DFT results

amorphous indium gallium magnesium oxide (In:Ga:Mg = 1:1:1 in atomic ratio) with interstitial hydrogen, independent structural model 6 with 154 atoms
functional: HSE06 (relaxed in HSE06) + transition-state theory with r2SCAN prefactors
remark: a learned potential made the glass; the activation energy is too high, to judge by measurements on In-Ga-Zn oxides
log₁₀(D / cm² s⁻¹) in charge state +1 at 100 °C: -17.7
log₁₀(D / cm² s⁻¹) in charge state +1 at 200 °C: -14.2
log₁₀(D / cm² s⁻¹) in charge state +1 at 300 °C: -11.9
log₁₀(D / cm² s⁻¹) in charge state +1 at 400 °C: -10.4

hydrogen interstitial defect in a-Ga-Zn-O, Ga/Zn = 2/1, independent structural model 7 with 168 atoms
functional: HSE06 (relaxed in HSE06) + transition-state theory with r2SCAN prefactors
remark: a learned potential made the glass; the activation energy is too high, to judge by measurements
log₁₀(D / cm² s⁻¹) in charge state +1 at 100 °C: -15.6
log₁₀(D / cm² s⁻¹) in charge state +1 at 200 °C: -12.9
log₁₀(D / cm² s⁻¹) in charge state +1 at 300 °C: -11.1
log₁₀(D / cm² s⁻¹) in charge state +1 at 400 °C: -9.8

hydrogen interstitial defect in a-In-W-O, In/W = 5/1, independent structural model 4 with 165 atoms
functional: HISS + transition-state theory with r2SCAN prefactors
remark: a learned potential made the glass; the activation energy is too high, to judge by measurements on In-Ga-Zn oxides
log10 of the defect diffusion coefficient in cm²/s at 100 °C, with the Fermi level at the CBM and trapping at charge -1: -21.5
log10 of the defect diffusion coefficient in cm²/s at 200 °C, with the Fermi level at the CBM and trapping at charge -1: -17.2
log10 of the defect diffusion coefficient in cm²/s at 300 °C, with the Fermi level at the CBM and trapping at charge -1: -14.4
log10 of the defect diffusion coefficient in cm²/s at 400 °C, with the Fermi level at the CBM and trapping at charge -1: -12.5

amorphous indium gallium zinc oxide (In:Ga:Zn = 5:1:3 in atomic ratio) with interstitial hydrogen, independent structural model 2 with 168 atoms
functional: DD-PBE0 + transition-state theory with r2SCAN prefactors
remark: a learned potential made the glass; the activation energy is too high, to judge by measurements
log₁₀(D / cm² s⁻¹) in charge state +1 at 100 °C: -21.6

amorphous indium hafnium zinc oxide (In:Hf:Zn = 3:1:2 in atomic ratio) with interstitial hydrogen, independent structural model 1 with 145 atoms
functional: DD-PBE0 + transition-state theory with r2SCAN prefactors
remark: a learned potential made the glass; the activation energy is too high, to judge by measurements on In-Ga-Zn oxides
log10 of the defect diffusion coefficient in cm²/s at 100 °C, with the Fermi level at the CBM and trapping at charge -1: -23.6
log10 of the defect diffusion coefficient in cm²/s at 200 °C, with the Fermi level at the CBM and trapping at charge -1: -18.6
log10 of the defect diffusion coefficient in cm²/s at 300 °C, with the Fermi level at the CBM and trapping at charge -1: -15.4
log10 of the defect diffusion coefficient in cm²/s at 400 °C, with the Fermi level at the CBM and trapping at charge -1: -13.1

amorphous indium gallium zinc oxide (In:Ga:Zn = 2:2:1 in atomic ratio) with interstitial hydrogen, independent structural model 3 with 168 atoms
functional: HISS + transition-state theory with r2SCAN prefactors
remark: a learned potential made the glass; the activation energy is too high, to judge by measurements
log10 of the defect diffusion coefficient in cm²/s at 100 °C, with the Fermi level at the CBM and trapping at charge -1: -18.9
log10 of the defect diffusion coefficient in cm²/s at 200 °C, with the Fermi level at the CBM and trapping at charge -1: -15.3

interstitial H in amorphous In-Ga-Zn oxide (In:Ga:Zn = 1:1:2), mean over samples
functional: HSE06 + transition-state theory with r2SCAN prefactors
remark: a learned potential made the glass; the activation energy is too high, to judge by measurements
log₁₀(D / cm² s⁻¹) in charge state +1 at 100 °C: -17.4
log₁₀(D / cm² s⁻¹) in charge state +1 at 200 °C: -14.0

oxygen vacancy in amorphous indium–gallium–zinc oxide (In:Ga:Zn atomic ratio 2:3:1), independent structural model 4 with 174 atoms
functional: DD-PBE0 + transition-state theory with r2SCAN prefactors
remark: a learned potential made the glass; not checked against measurements; corrected for the glass's own relaxation
log10 of the defect diffusion coefficient in cm²/s at 100 °C, with the Fermi level at the CBM and trapping at charge 0: -25.8
log10 of the defect diffusion coefficient in cm²/s at 200 °C, with the Fermi level at the CBM and trapping at charge 0: -20.3
log10 of the defect diffusion coefficient in cm²/s at 300 °C, with the Fermi level at the CBM and trapping at charge 0: -16.7
log10 of the defect diffusion coefficient in cm²/s at 400 °C, with the Fermi level at the CBM and trapping at charge 0: -14.2

amorphous indium gallium zinc oxide (In:Ga:Zn = 2:1:1 in atomic ratio) with interstitial hydrogen, independent structural model 3 with 171 atoms
functional: HSE06 (relaxed in HSE06) + transition-state theory with r2SCAN prefactors
remark: a learned potential made the glass; the activation energy is too high, to judge by measurements
log₁₀(D / cm² s⁻¹) in charge state +1 at 100 °C: -17.9
log₁₀(D / cm² s⁻¹) in charge state +1 at 200 °C: -14.2
log₁₀(D / cm² s⁻¹) in charge state +1 at 300 °C: -11.8
log₁₀(D / cm² s⁻¹) in charge state +1 at 400 °C: -10.2

interstitial H in amorphous In-Ga-Zn oxide (In:Ga:Zn = 3:2:1), 174-atom sample no. 2
functional: DD-PBE0 + transition-state theory with r2SCAN prefactors
remark: a learned potential made the glass; the activation energy is too high, to judge by measurements
log10 of the defect diffusion coefficient in cm²/s at 100 °C, with the Fermi level at the CBM and trapping at charge -1: -15.3

an O vacancy in amorphous In-Ga oxide (In:Ga = 1:2), 180-atom sample no. 3
functional: HISS + transition-state theory with r2SCAN prefactors
remark: a learned potential made the glass; not checked against measurements
log₁₀(D / cm² s⁻¹) in charge state +2 at 100 °C: -19.4
log₁₀(D / cm² s⁻¹) in charge state +2 at 200 °C: -15.1
log₁₀(D / cm² s⁻¹) in charge state +2 at 300 °C: -12.3
log₁₀(D / cm² s⁻¹) in charge state +2 at 400 °C: -10.4

oxygen vacancy in amorphous indium–gallium–zinc oxide (In:Ga:Zn atomic ratio 5:1:6), independent structural model 3 with 162 atoms
functional: HSE06 + transition-state theory with r2SCAN prefactors
remark: a learned potential made the glass; not checked against measurements; corrected for the glass's own relaxation
log₁₀(D / cm² s⁻¹) in charge state +2 at 100 °C: -22.9
log₁₀(D / cm² s⁻¹) in charge state +2 at 200 °C: -18.6